At the DFT-r2SCAN level, the (1 0 0) face of tetragonal LaIrPtSi2 [P4/nmm, #129] (4.2 Å thick) shows a density of states within about 0.2 eV of the Fermi level of 0.811 states/eV per atom.
At the MACE-MPA-0 (machine-learned potential) level, CoCu2 [Fm-3m] shows a longitudinal speed of sound in a polycrystal of 3.644 km/s, a transverse speed of sound in a polycrystal of 0.763 km/s and an elastic Debye temperature of 106.2 K.
According to TPSS, Rh on the Be site in wurtzite beryllium oxide [P63mc, #186] (site fraction 1/18) has a net spin moment of the cell of 3 μB and a largest spin moment on one atom of 1.625 μB.
According to HSE06+D3, a freestanding sheet of monoclinic RhGaSe3 [P21/m, #11] (number of layers: 2) has a mean distance to the nearest neighbour of 2.411 Å, a height between the outermost atoms of 16.70 Å and a mean spacing of the layers of 9.812 Å.